PET-OMAD-S (machine-learned potential) run on ordered PbZnS₀.₅Se₁.₅ in R3m (remark: without LO-TO splitting) finished: highest Γ-point phonon frequency = 244 cm⁻¹
r2SCAN+D3(BJ) run on KHS (potassium hydrosulfide) in Pmm2 finished: effective mass of electrons = 0.48 mₑ
r2SCAN run on Zr₂NbGe₂ in P4/mbm finished: formation energy from the elements = -0.84 eV/atom
r2SCAN run on Sr₂YVO₆ in P2₁/c, under 8 GPa finished: cell length a = 5.640 Å, unit cell dimension b = 5.630 Å, unit-cell parameter c = 9.721 Å, crystal density = 5.407 g cm⁻³, average nearest-neighbor distance ⟨dNN⟩ = 2.024 Å, V-site bond length averaged over the 6 nearest neighbours = 1.868 Å